Calculated properties

r2SCAN on HSE06 geometries gives substitutional Ti on the Hf site adjacent to a vacancy on the O sublattice in o-hafnium oxide (Pca21) (charge -2, spin 1, on the O site with 4 Hf at a mean 2.18 Å, about C1 symmetry, nucleus: Ti with 6 O at 2.19 to 2.36 Å, part of the defect and with the most spin) (remark: the electron may be partly the host's own) a spin-up minus spin-down electron count in the atom's Voronoi cell of 1.554 electrons.